Simulation summary

Al$_{3}$InPAs$_{3}$ in Pm by MACE-MPA-0 (machine-learned potential) => max. Γ phonon freq. (computed cell) 371.9 cm-1, mixing energy relative to In$_{4}$PAs$_{3}$ and Al$_{4}$PAs$_{3}$ in the Pm structure 23.35 meV atom⁻¹
(11-20)-oriented InBAsBi surface in R3m, 4.1 Å thick film by WC => conduction band minimum below the vacuum level 3.85 eV
greenockite (CdS) by HSE06@PBE => calculated band gap 1.97 eV [experimental value: band gap = 2.4 eV (bulk)]
GaS, 2D slab by r2SCAN+rVV10 => conduction band minimum below the vacuum level 3.76 eV
Li$_{2}$Nb$_{2}$N$_{3}$F$_{3}$ in C2 by SevenNet-0 (machine-learned potential) => V/N 12.0 Å^3/atom
Hf4Sn2SiGeO16 in Pmmm by SCAN (remark: doubtful: it includes the strain energy of another functional's geometry) => mixing energy relative to Hf$_{2}$SnSiO$_{8}$ and Hf$_{2}$SnGeO$_{8}$ in the Immm structure 2.897 meV atom⁻¹
Al4AsSb3 in Cm, neutral Al vacancy (site 4 of 4), 32-atom cell, from the pure elements by PBE+D3 (remark: doubtful: it includes the strain energy of another functional's geometry) => ΔE$_{f}$ 2.34 eV
(100)-oriented AgCu$_{2}$Al$_{3}$ surface in C2, 6.8 Å thick film by PET-OMat-S (machine-learned potential) => surface energy 0.61 J/m²
GeSi$_{5}$C$_{2}$ in Pmm2, neutral Si monovacancy (site 5 of 5), cell size N$_{atoms}$ = 32 by PBE+D3 => density of states N(E) averaged over approximately E$_{F}$ ± 0.4 eV 0.173 states/eV per atom
Mo6GaAl in Pm-3 by PBE => density of states N(E) averaged over approximately E$_{F}$ ± 0.4 eV 0.438 states/eV per atom
Sc$_{5}$Cl$_{8}$ in C2/m by PBE+D3(BJ) => V/N 23.1 Å^3/atom
SbNbSe$_{4}$, 2D slab, biaxial strain ε$_{∥}$ = +3% by PBE => work function φ 5.44 eV